Simulation summary

| formula | space group | case | functional | remark | semilocal ionisation energy [eV] | semilocal electron affinity [eV] | experiment |
|---|---|---|---|---|---|---|---|
| NaTaB$_2$O$_6$ | R$\bar{3}$, rhombohedral | (0001) facet | r2SCAN+rVV10 | - | 5.89 | 1.36 | - |
| NbCrInO$_7$ | R$\bar{3}$, rhombohedral | (0001) facet | r2SCAN+rVV10 | - | 9.47 | 7.02 | - |
| W2Mo7Se4S62 | C2 | (001) surface, against: water | r2SCAN+rVV10 | - | 5.65 | 3.75 | - |
| Ba$_4$LiSbTe$_3$ | P3m1, trigonal | (11$\bar{2}$0) facet | r2SCAN+rVV10 | a learned potential puts a cut that couldn't be used 0.14 J/m² lower | 3.67 | 2.38 | - |
| Li2CaSiO4 | I-42m | (001) surface | r2SCAN+rVV10 | - | 5.12 | -1.09 | - |
| V$_2$O$_5$·3H$_2$O | P1, triclinic | (001) facet | r2SCAN+rVV10 | - | 9.62 | 7.88 | - |
| MoNb$_5$Na$_6$OF$_{35}$ | P1, triclinic | (001) facet | r2SCAN+rVV10 | from the mean of two unlike faces | 10.50 | 6.41 | - |
| LiAsTeO$_6$ | P321, trigonal | (10$\bar{1}$0) facet | r2SCAN+rVV10 | - | 8.97 | 6.52 | - |
| CsTl3Mo2O8 | P-3m1 | (0001) surface, against: GaAs | r2SCAN+rVV10 | the crystal distorts in a learned potential | 5.70 | 2.32 | - |
| PuB$_2$O$_6$ | C2/c, monoclinic | (001) facet | r2SCAN+rVV10 | - | 7.79 | 6.18 | - |
| SnP$_2$S$_7$ | C2, monoclinic | (001) facet | r2SCAN+rVV10 | - | 6.47 | 4.65 | - |
| RbClO4 | P-3m1 | (11-20) surface, atoms: as cut | r2SCAN+rVV10 | - | 7.74 | 1.26 | - |
| SbO(AsO4) | P4/n | (001) surface | r2SCAN+rVV10 | - | 8.51 | 6.09 | - |
| TcVNiO$_7$ | P$\bar{3}$, trigonal | (0001) facet | r2SCAN+U+rVV10 | - | 8.89 | 6.49 | - |
| CaCs$_2$SiTe$_4$ | I$\bar{4}$2m, tetragonal | (110) facet | r2SCAN+rVV10 | about 2.1 eV more on a face of like energy | 3.45 | 1.47 | - |
| CaCdIn(OH)S3 | R-3m | (0001) surface | r2SCAN+rVV10 | - | 7.05 | 5.51 | - |
| Li$_5$SbTe | P4/mmm, tetragonal | (101) facet | r2SCAN+rVV10 | - | 3.24 | 2.10 | - |
| MoTiHfO$_7$ | P2$_1$/m, monoclinic | (001) facet | r2SCAN+rVV10 | the crystal distorts in a learned potential | 8.64 | 6.13 | - |
| Al$_3$GaN$_4$ | P6$_3$mc, hexagonal | (10$\bar{1}$0) facet, against: CdTe | r2SCAN+rVV10 | - | 6.24 | 2.26 | - |
| GaInNa$_2$Ge$_4$N$_8$ | Pc, monoclinic | (010) facet | r2SCAN+rVV10 | - | 5.18 | 3.21 | - |
| GaAsO$_4$ | P2/c, monoclinic | (101) facet | r2SCAN+rVV10 | - | 8.53 | 4.54 | - |
| MgCs$_7$Te$_5$F$_{23}$ | P$\bar{1}$, triclinic | (010) facet | r2SCAN+rVV10 | from the mean of two faces 1.5 eV apart | 3.97 | 2.01 | - |
| Ba$_3$Na$_5$KO$_6$ | P2$_1$/m, monoclinic | (001) facet | r2SCAN+rVV10 | - | 1.96 | -1.18 | - |
| Sn$_2$Mg$_6$NaRb$_3$O$_{12}$ | C2/m, monoclinic | (001) facet | r2SCAN meta-GGA | - | 1.23 | -2.71 | - |
| AcPS | Pnma, orthorhombic | (001) facet | r2SCAN+rVV10 | about 1.5 eV less on a face of like energy | 4.82 | 4.26 | - |
| Ni$_4$Se$_5$O$_{19}$ | Amm2, orthorhombic | (100) facet | r2SCAN+U+rVV10 | a learned potential puts a cut that couldn't be used 0.12 J/m² lower | 8.29 | 5.29 | - |
| Mg$_4$CsSbTe$_3$ | P2$_1$, monoclinic | (001) facet, atoms: as cut | r2SCAN+rVV10 | - | 3.75 | 1.47 | - |
| MoNiO$_4$ | R$\bar{3}$, rhombohedral | (0001) facet | r2SCAN+U+rVV10 | - | 8.85 | 5.65 | - |
| CsPbF3 | R-3 | (01-12) surface | r2SCAN meta-GGA | - | 5.56 | 0.82 | - |
| VNbO$_2$F$_6$ | Amm2, orthorhombic | (010) facet | r2SCAN+rVV10 | - | 10.03 | 7.20 | - |
| NbS$_3$-I | P$\bar{1}$, triclinic | (001) facet, against: TiO2 | r2SCAN+rVV10 | - | 5.02 | 4.55 | - |
| SnO | P4/ncc | (001) surface | r2SCAN+rVV10 | - | 4.30 | 3.29 | SnO (P4/nmm): ionisation energy = 4.65 eV (film, p-type, measured in air, photoelectron spectroscopy in air), electron affinity = 3.8 eV (printed film about 4 nm thick, UPS) |